With r²SCAN+rVV10, we obtain for TlBiSb in P6̄m2 a magnetization M of 0.00 Bohr magnetons per atom.

Calculations on V5ReH3 in Cm with r²SCAN yield a B0 of 226 GPa.

With r²SCAN+rVV10, we obtain for TlAgAlF₇ in Imma an energy separation to the next conduction band at the CBM of 2.28 eV, a minimum splitting between the top two valence bands near the VBM of 0.16 eV, a hole effective mass in the lightest direction of 2.99 m0, an energy separation between the VBM and the opposite-spin valence band edge of 0.00 eV and an energy separation between the highest and second-highest valence bands at the VBM k-point of 0.32 eV.

With GGA-PBEsol, we obtain for the (0001) SrCu₂Al surface in P6₃/mmc an E_surf of 0.86 J m-2.